Computed values

crystal, space group, case, functional, result
Li4GeO4, No. 63, -, DFT (PBEsol), net magnetic moment μ 0.00 μ_B/atom
NaMnVO4, No. 43, -, r2SCAN+U, net magnetic moment μ 0.00 μ_B/atom
CuBe2Cr3O12, No. 5, -, DFT (PBE), theoretical density 2.67 g cm⁻³; energy relative to the most stable decomposition products 19 meV atom⁻¹; cohesive energy of the solid 5.18 eV per atom; DOS(E_F) 0.12 per eV per atom
Ti2TcCoB2, No. 11, -, DFT (PBEsol), cell volume per atom 10.9 A^3/atom
VO(AsO4), No. 9, treated as non-magnetic, DFT (r2SCAN), theoretical density 3.72 g cm⁻³; cohesive energy of the solid 4.96 eV per atom
Na3La3Sn2Ge, No. 26, -, hybrid DFT (HSE06), calculated band gap 0.00 eV
O3-NaTiO2, -, -, DFT (PBE), net magnetic moment μ 0.00 μ_B/atom
KGdO2, No. 166, -, r2SCAN+rVV10, rigidity modulus 52 GPa; E 131 GPa